Calculated properties

With HISS, we obtain for an O vacancy with added NH near the interface of amorphous HfO2 on amorphous In2O3 (0.6 Å into the amorphous In2O3 from interface 1) (remark: one site in one model; shallow levels aren't counted; the passivant doesn't stay bonded at the defect; includes a wider rearrangement of the stack) a stable charge with the Fermi level at the VBM of amorphous In2O3 of 4 e and a stable charge with the Fermi level at the CBM of amorphous In2O3 of 0.00 e.